Calculated properties

| Crystal | Symmetry | Case | Theory | Mean surface energy [J/m²] | Mean tensile surface stress averaged over directions [N/m] |
|---|---|---|---|---|---|
| Ru2TiSi | Fm-3m | (111) surface, ending in Ti over Ru and, on the other side, ending in Ru over Si | r2SCAN meta-GGA | 3.17 | 3.3 |
| (0001)-oriented Nb$_{2}$SnC MAX phase surface | - | terminated by Sn over Nb and, on the other side, terminated by Nb over C | r2SCAN meta-GGA | 1.79 | 3.4 |
| (111)-oriented antiperovskite Ni$_{3}$CdN surface | - | terminated by Ni$_{3}$Cd over N and, on the other side, terminated by N over Ni$_{3}$Cd | r2SCAN meta-GGA | 1.67 | 2.0 |
| (101)-oriented TiRh$_{4}$Zn$_{2}$Al surface | P4/mmm, No. 123 | terminated by half a layer of Rh over TiAl and, on the other side, terminated by half a layer of Rh over 2 Zn | r2SCAN meta-GGA | 2.57 | 1.6 |
| (101)-oriented Sr$_{3}$SnS$_{4}$ surface | I4/mmm, No. 139 | terminated by half a layer of SnS over SrS | r²SCAN+rVV10 | 0.61 | -0.1 |
| (10$\bar{1}$1)-oriented ordered W$_{0.25}$Mo$_{0.75}$ surface | R$\bar{3}$m, No. 166 | terminated by WMo over 2 Mo and, on the other side, terminated by 2 Mo over WMo | r2SCAN meta-GGA | 3.29 | 3.0 |
| (111)-oriented Ca$_{3}$Tl surface | Fm$\bar{3}$m, No. 225 | terminated by half a layer of Ca over Ca and Ca and, on the other side, terminated by half a layer of Ca over Tl | r2SCAN meta-GGA | 0.43 | 1.6 |
| (110)-oriented Hg$_{3}$TeSe$_{2}$ surface | Cc, No. 9 | terminated by Hg over Te and Hg and, on the other side, terminated by Te over Hg and Se | r²SCAN+rVV10 | 0.37 | 0.2 |
| Ca5AuZn2 | I4/mcm | (110) surface, ending in Zn over 2 Ca and, on the other side, ending in Ca4Zn2 over Zn | r2SCAN meta-GGA | 0.75 | 0.4 |
| (101)-oriented BaGa$_{4}$ surface | I4/mmm, No. 139 | terminated by Ga over Ga and Ga and, on the other side, terminated by Ba over Ga | r2SCAN meta-GGA | 0.86 | 1.2 |
| (001)-oriented LiIrB surface | Fddd, No. 70 | terminated by 2 Li over Ir and, on the other side, terminated by Ir over 2 B | r2SCAN meta-GGA | 2.25 | 1.2 |
| (0001)-oriented CoPdSb$_{2}$ surface | P$\bar{3}$m1, No. 164 | terminated by Sb over Co and, on the other side, terminated by Pd over Sb | r2SCAN meta-GGA | 1.16 | 0.6 |
| AlTa7N8 | Fm-3m | (331) surface, ending in 2 N over 4 Ta and, on the other side, ending in 2 N over AlTa3 | r2SCAN meta-GGA | 1.95 | 1.5 |
| (101)-oriented SrMg$_{9}$Al$_{2}$ surface | I4$_{1}$/amd, No. 141 | terminated by Sr over 2 Mg and, on the other side, terminated by 2 Mg over 2 Mg and 3 Mg | r2SCAN meta-GGA | 0.73 | 0.9 |
| (210)-oriented Sc$_{2}$Rh$_{5}$AlB$_{2}$ surface | P4/mbm, No. 127 | terminated by Sc over Sc and Rh$_{3}$Al and, on the other side, terminated by Rh$_{2}$B$_{2}$ over Rh | r2SCAN meta-GGA | 2.42 | 1.5 |
| Cr5Si3B | P63/mcm | (0001) surface, ending in Cr3Si3 over Cr2B and, on the other side, ending in Cr2B over Cr3Si3 | r2SCAN meta-GGA | 2.24 | 0.2 |
| Ir3Si | I4/mcm | (001) surface, ending in 2 Ir over IrSi and, on the other side, ending in IrSi over 2 Ir | r2SCAN meta-GGA | 2.79 | 3.6 |
| (10$\bar{1}$1)-oriented SrAlGe surface | P$\bar{6}$m2, No. 187 | terminated by Al over Sr and, on the other side, terminated by Ge over Sr | r2SCAN meta-GGA | 0.65 | 0.7 |
| (001)-oriented Cr$_{3}$GaN surface | P$\bar{4}$m2, No. 115 | terminated by Cr over N and, on the other side, terminated by CrGa over Cr | r2SCAN meta-GGA | 1.56 | 2.4 |
| La4Co2Sn5 | C2/m | (20-1) surface, ending in Sn over La and, on the other side, ending in La over CoSn | r2SCAN meta-GGA | 0.85 | 0.6 |
| (100)-oriented Ca$_{3}$Ga$_{4}$Ge$_{2}$ surface | C2/m, No. 12 | terminated by Ga over Ga and, on the other side, terminated by Ca over Ge | r2SCAN meta-GGA | 0.96 | 0.1 |
| (210)-oriented Mg$_{2}$CoRh$_{5}$B$_{2}$ surface | P4/mbm, No. 127 | terminated by Mg over Mg and CoRh$_{3}$ and, on the other side, terminated by Rh$_{2}$B$_{2}$ over Rh | r2SCAN meta-GGA | 2.11 | 1.3 |
| (100)-oriented Ca$_{2}$PdPt$_{3}$Ge$_{4}$ surface | P$\bar{4}$m2, No. 115 | terminated by CaPdPtGe$_{2}$ over CaPt$_{2}$Ge$_{2}$ and, on the other side, terminated by CaPt$_{2}$Ge$_{2}$ over CaPdPtGe$_{2}$ | r2SCAN meta-GGA | 0.97 | 1.4 |
| (110)-oriented Ti$_{3}$VC$_{2}$ surface | Imma, No. 74 | terminated by Ti over TiVC and, on the other side, terminated by C over Ti | r2SCAN meta-GGA | 2.69 | 0.7 |
| (001)-oriented BaPd$_{2}$Sb$_{2}$ surface | P4/nmm, No. 129 | terminated by Pd over 2 Sb and, on the other side, terminated by Ba over Sb | r2SCAN meta-GGA | 0.85 | 0.1 |
| (001)-oriented BaAg$_{2}$Ge$_{2}$ surface | I4/mmm, No. 139 | terminated by Ba over Ge and, on the other side, terminated by Ge over 2 Ag | r2SCAN meta-GGA | 1.02 | -0.6 |
| (11$\bar{2}$0)-oriented V$_{3}$Cr$_{3}$Ga$_{2}$ surface | R32, No. 155 | terminated by 2 Cr over Cr and, on the other side, terminated by 2 Ga over 2 V | r2SCAN meta-GGA | 2.25 | 1.2 |
| (001)-oriented Ta$_{4}$WMn surface | P4/mmm, No. 123 | terminated by Ta over Mn and, on the other side, terminated by Ta over W | r2SCAN meta-GGA | 3.16 | 3.1 |
| Sn5Te6 | R-3m | (10-11) surface, ending in Te over Sn, Te and Sn and, on the other side, ending in Te over Sn, Te, Te, Sn, Te and Sn | r²SCAN+rVV10 | 0.48 | 0.6 |
| (11$\bar{2}$3)-oriented ScRh$_{3}$Si$_{7}$ surface | R$\bar{3}$c, No. 167 | terminated by Sc over Si and, on the other side, terminated by Si over Si and 2 Si | r2SCAN meta-GGA | 1.44 | 1.8 |
| (110)-oriented Mo$_{2}$Cu$_{3}$Ga$_{8}$ surface | I$\bar{4}$3d, No. 220 | terminated by Ga over CuGa$_{2}$ and, on the other side, terminated by Mo over CuGa$_{2}$ | r2SCAN meta-GGA | 1.46 | 1.4 |
| (001)-oriented Bi$_{4}$Sb$_{3}$Te surface | Pm, No. 6 | terminated by Bi over 2 Sb and, on the other side, terminated by Bi over SbTe | r²SCAN+rVV10 | 0.52 | 0.5 |